Calculated properties

## In2GaAlAsN3 (Pm)
DFT-LDA results
mixing energy relative to In2GaAlN4 and In2GaAlAs4 in the Pm structure: 90.17 meV atom⁻¹